First-principles data

monoclinic hafnia (P2_1/c), defect pair of substitutional indium on the hafnium site and a vacancy on the oxygen sublattice (In(Hf)–V(O)), charge -2, spin 1/2, on the O site with 3 Hf at a mean 2.08 Å, about C1 symmetry, nucleus: Hf with 7 O at 2.04 to 2.26 Å, 5.8 Å from the atom with the most spin
functional: HSE
remark: hardly checked against measurements for such a metal; the orbital term is left out, and may be large; the isotropic part lacks core polarization
principal ¹⁷⁷Hf hyperfine value (smallest in size): 9.04 MHz
principal ¹⁷⁷Hf hyperfine value (middle in size): 9.73 MHz
principal ¹⁷⁷Hf hyperfine value (largest in size): 10.4 MHz